Task: estimate the DFT-PBEsol result for LiN₃ (#166).
Answer: calculated smallest valence-to-conduction band gap at the same k-point 4.137 eV

Task: estimate the WC result for CdRb₂O₂ (#139).
Answer: calculated smallest valence-to-conduction band gap at the same k-point 1.656 eV